## W3MoSe4S4 (space group P3m1)
r2SCAN+rVV10 results
gap slope with pressure: -20.4 meV/GPa
calculated gap slope with log volume: 0.82 eV
calculated least direct gap slope with log volume: -1.54 eV
hydrostatic bulk modulus: 40.3 GPa

## BiInSnO6 (space group P42nm)
r2SCAN results
gap slope with pressure: 46.6 meV/GPa
calculated gap slope with log volume: -7.95 eV
calculated least direct gap slope with log volume: -7.95 eV
hydrostatic bulk modulus: 171 GPa

## C12H12CuN2O6S (space group C2/c)
r2SCAN+rVV10 results
gap slope with pressure: 58.7 meV/GPa
calculated gap slope with log volume: -1.07 eV
calculated least direct gap slope with log volume: -1.08 eV
hydrostatic bulk modulus: 18.3 GPa

## scotlandite (PbSO3)
r2SCAN results
gap slope with pressure: 55.9 meV/GPa
calculated gap slope with log volume: -3.27 eV
calculated least direct gap slope with log volume: -3.27 eV
hydrostatic bulk modulus: 58.4 GPa

## Eu2MgSi2O7 (space group P-421m)
r2SCAN results
gap slope with pressure: -6.5 meV/GPa
calculated gap slope with log volume: 0.62 eV
calculated least direct gap slope with log volume: 0.63 eV
log moment slope with log volume: 0.01
hydrostatic bulk modulus: 95.6 GPa

## Mg(NH3)(H5BN)2 (space group P21/c)
r2SCAN+rVV10 results
gap slope with pressure: 55.1 meV/GPa
calculated gap slope with log volume: -0.97 eV
calculated least direct gap slope with log volume: -0.69 eV
hydrostatic bulk modulus: 17.7 GPa

## Ba3AlO4F (space group Pnma)
r2SCAN results
gap slope with pressure: 40.4 meV/GPa
calculated gap slope with log volume: -3.21 eV
calculated least direct gap slope with log volume: -2.76 eV
hydrostatic bulk modulus: 79.7 GPa

## Hf3Ni4Sb4 (space group I-42m)
r2SCAN results
gap slope with pressure: 3.0 meV/GPa
calculated gap slope with log volume: -0.37 eV
calculated least direct gap slope with log volume: -0.82 eV
hydrostatic bulk modulus: 122 GPa

## PdSnS4 (space group C2/m)
r2SCAN+rVV10 results
gap slope with pressure: -106 meV/GPa
calculated gap slope with log volume: 3.74 eV
hydrostatic bulk modulus: 35.3 GPa

## NaSnP (space group P63mc)
r2SCAN+rVV10 results
gap slope with pressure: -29.6 meV/GPa
calculated gap slope with log volume: 1.00 eV
calculated least direct gap slope with log volume: -3.72 eV
hydrostatic bulk modulus: 33.9 GPa

## SrLaSbTe (space group R3m)
r2SCAN+rVV10 results
gap slope with pressure: -60.9 meV/GPa
calculated gap slope with log volume: 2.68 eV
calculated least direct gap slope with log volume: 2.33 eV
hydrostatic bulk modulus: 44.0 GPa

## N2O4 (space group P21/c)
r2SCAN+rVV10 results
gap slope with pressure: -99.8 meV/GPa
calculated gap slope with log volume: 1.30 eV
calculated least direct gap slope with log volume: 1.29 eV
hydrostatic bulk modulus: 13.0 GPa
measured: N2O4 (ionic nitrosonium nitrate, orthorhombic, Pna21): bulk modulus 42.3 GPa (298 K, Vinet fit, extrapolated to zero pressure, X-ray diffraction compression)

## Mn3F8 (space group Cc)
r2SCAN+U+rVV10 results
gap slope with pressure: 66.5 meV/GPa
calculated gap slope with log volume: -1.36 eV
calculated least direct gap slope with log volume: -0.93 eV
log moment slope with log volume: 0.00
hydrostatic bulk modulus: 20.4 GPa

## K4InCl5 (space group C2/m)
r2SCAN+rVV10 results
gap slope with pressure: -32.1 meV/GPa
calculated gap slope with log volume: 0.69 eV
calculated least direct gap slope with log volume: 1.60 eV
hydrostatic bulk modulus: 21.5 GPa

## C7H13N3 (space group P-1)
r2SCAN+rVV10 results
gap slope with pressure: 41.6 meV/GPa
calculated gap slope with log volume: -0.45 eV
calculated least direct gap slope with log volume: -0.79 eV
hydrostatic bulk modulus: 10.7 GPa

## MgV2O2F8 (space group C2/m)
r2SCAN+rVV10 results
gap slope with pressure: -31.3 meV/GPa
calculated gap slope with log volume: 0.69 eV
calculated least direct gap slope with log volume: 0.73 eV
hydrostatic bulk modulus: 22.0 GPa